DFT results

According to HSE06-D3(BJ)//r2SCAN+rVV10, the reaction O-SiMe2Cl* + H2O → O-SiMe2(OH)* + HCl (co-reactant's ligand exchange; following O-H* + SiMe2Cl2 → O-SiMe2Cl* + HCl; the grafted Si is bonded to one O of the surface) on α-cristobalite SiO2(101) with 4.9 single silanols per nm² (1.63 nm² cell) has a calculated gap of the thin slab with its surface states (before the step) of 7.33 eV, a highest occupied level of the slab (before the step, relative to vacuum) of -8.48 eV, a lowest unoccupied level of the slab (before the step, relative to vacuum) of -1.14 eV, a calculated gap of the thin slab with its surface states (at the transition state) of 6.07 eV, a calculated gap of the thin slab with its surface states (after the step, with any gaseous product gone) of 7.13 eV and a highest occupied level of the slab (after the step, with any gaseous product gone, relative to vacuum) of -8.37 eV.
According to DD-r2SCAN, a nitrogen–nickel defect pair (N_Si–Ni_i) in Si-I (total magnetic moment 0 μB for q = +1 and 1 μB for q = 0, metastable configuration at q = 0) (remark: such barriers missed their lab check, and real ones can be far lower) has a Marcus capture barrier (hole capture at charge 0) of 0.02 eV.